Calculations on a N interstitial defect in monoclinic silver tin selenide Ag2SnSe3 in #9 with the study of a defect (r2SCAN+rVV10, against HSE06's band edges) yield a ΔHf of the defect at EF = E_VBM + Eg/2 in its most favorable growth limit of 3.71 eV and an energy to form the interstitial from its elemental reservoir at a mid-gap Fermi level of 2.68 eV.

With r2SCAN, we obtain for Eu in Cmme a maximum atomic magnetic moment μ_max of 7.28 μ_B, a saturation magnetic polarisation Js of 0.00 T, an absolute value of the spin polarization at EF of 0.00 % and an E(lowest non-FM order) − E(FM) of -56 meV per magnetic atom. Measurements on Eu (bcc, Im-3m) find an ordered moment of 5.9 μB (for Eu, helicoidal structure).

With r2SCAN+rVV10, we obtain for the (110) facet of tetragonal intermetallic InAlBi2 in #122 an E_surf of 0.50 J m-2.

Calculations on GaZr31N32 in Pm-3m with r2SCAN yield a ΔEf of -1.86 eV per atom.

With r2SCAN+rVV10, we obtain for monoclinic magnesium gallium tin nitride MgGa2SnN4 in #7 a magnetic moment per atom of 0.00 μB/atom.

Calculations on orthorhombic manganese scandium oxide Mn2ScO4 in #74 with r2SCAN yield a ΔEf of -2.66 eV per atom.

Calculations on a neutral missing N atom in rhombohedral C3 N1 Ta6 in #146 with r2SCAN yield a total magnetic moment change ΔM upon vacancy formation of 0.00 μ_B.

Calculations on tetragonal ruthenium phosphide Ru3P2 in #115 with r2SCAN (remark: the magnetic order is undecided) yield a magnetic moment per atom of 0.50 μB/atom.